Computed values

r²SCAN gives Dy$_2$Pd$_2$In in P4/mbm, tetragonal an interband ε$_2$ at 3 eV of 11 and an interband ε$_2$ at 5 eV of 5.7.
r²SCAN gives SrRhPdSn$_2$ in I$\bar{4}$m2, tetragonal an interband ε$_2$ at 3 eV of 9.8 and an interband ε$_2$ at 5 eV of 6.1.
r²SCAN predicts that Rh$_4$Zn$_2$AlSn in P4/mmm, tetragonal has an interband ε$_2$ at 3 eV of 12 and an interband ε$_2$ at 5 eV of 4.0.
r²SCAN gives In$_7$Ga$_2$Bi$_2$ in C2/m, monoclinic an interband ε$_2$ at 0.5 eV of 216, an interband ε$_2$ at 0.75 eV of 129, an interband ε$_2$ at 1 eV of 83, an interband ε$_2$ at 1.25 eV of 58, an interband ε$_2$ at 1.5 eV of 40 and an interband ε$_2$ at 2 eV of 24.
r²SCAN gives Ce$_2$ONSe in P3m1, trigonal an interband ε$_2$ at 0.5 eV of 3.9, an interband ε$_2$ at 0.75 eV of 1.7, an interband ε$_2$ at 1 eV of 2.1, an interband ε$_2$ at 1.25 eV of 1.3, an interband ε$_2$ at 1.5 eV of 0.19 and an interband ε$_2$ at 2 eV of 1.8.
r²SCAN predicts that BaSrAgIn in Amm2, orthorhombic has an interband ε$_2$ at 3 eV of 5.3 and an interband ε$_2$ at 5 eV of 4.1.
r²SCAN gives SrAg$_5$Sn$_2$ in Immm, orthorhombic an interband ε$_2$ at 0.5 eV of 62, an interband ε$_2$ at 0.75 eV of 30, an interband ε$_2$ at 1 eV of 22, an interband ε$_2$ at 1.25 eV of 24, an interband ε$_2$ at 1.5 eV of 20 and an interband ε$_2$ at 2 eV of 14.
r²SCAN gives ordered AuIn$_{0.5}$Ga$_{0.5}$ in C2/m, monoclinic an interband ε$_2$ at 0.5 eV of 51, an interband ε$_2$ at 0.75 eV of 63, an interband ε$_2$ at 1 eV of 29, an interband ε$_2$ at 1.25 eV of 30, an interband ε$_2$ at 1.5 eV of 43 and an interband ε$_2$ at 2 eV of 21.
r²SCAN gives LaNiZn2 in Cmcm an interband ε$_2$ at 0.5 eV of 41, an interband ε$_2$ at 0.75 eV of 38, an interband ε$_2$ at 1 eV of 30, an interband ε$_2$ at 1.25 eV of 26, an interband ε$_2$ at 1.5 eV of 23 and an interband ε$_2$ at 2 eV of 24.
r²SCAN gives CaPt$_3$Sn$_2$ in P6/mmm, hexagonal an interband ε$_2$ at 0.5 eV of 27, an interband ε$_2$ at 0.75 eV of 28, an interband ε$_2$ at 1 eV of 20, an interband ε$_2$ at 1.25 eV of 23, an interband ε$_2$ at 1.5 eV of 22 and an interband ε$_2$ at 2 eV of 15.
r²SCAN predicts that NiCu5Ga2 in Pbam has an interband ε$_2$ at 0.5 eV of 96, an interband ε$_2$ at 0.75 eV of 38, an interband ε$_2$ at 1 eV of 18, an interband ε$_2$ at 1.25 eV of 12, an interband ε$_2$ at 1.5 eV of 11 and an interband ε$_2$ at 2 eV of 15.
r²SCAN gives Nb$_2$CoAl$_3$ in P6$_3$/mmc, hexagonal an interband ε$_2$ at 0.5 eV of 64, an interband ε$_2$ at 0.75 eV of 49, an interband ε$_2$ at 1 eV of 44, an interband ε$_2$ at 1.25 eV of 34, an interband ε$_2$ at 1.5 eV of 28 and an interband ε$_2$ at 2 eV of 23.
r²SCAN gives MgPtGe in F$\bar{4}$3m, cubic an interband ε$_2$ at 0.5 eV of 15, an interband ε$_2$ at 0.75 eV of 17, an interband ε$_2$ at 1 eV of 41, an interband ε$_2$ at 1.25 eV of 21, an interband ε$_2$ at 1.5 eV of 10 and an interband ε$_2$ at 2 eV of 4.2.
r²SCAN predicts that Fe$_3$Ni$_2$ in Immm, orthorhombic has an interband ε$_2$ at 0.5 eV of 44, an interband ε$_2$ at 0.75 eV of 32, an interband ε$_2$ at 1 eV of 23, an interband ε$_2$ at 1.25 eV of 20, an interband ε$_2$ at 1.5 eV of 22 and an interband ε$_2$ at 2 eV of 21.
r²SCAN predicts that YRuSi3 in I4mm has an interband ε$_2$ at 0.5 eV of 18, an interband ε$_2$ at 0.75 eV of 21, an interband ε$_2$ at 1 eV of 43, an interband ε$_2$ at 1.25 eV of 25, an interband ε$_2$ at 1.5 eV of 31 and an interband ε$_2$ at 2 eV of 24.
r²SCAN predicts that Ir$_2$Zn$_3$ in C2/m, monoclinic has an interband ε$_2$ at 3 eV of 14 and an interband ε$_2$ at 5 eV of 9.1.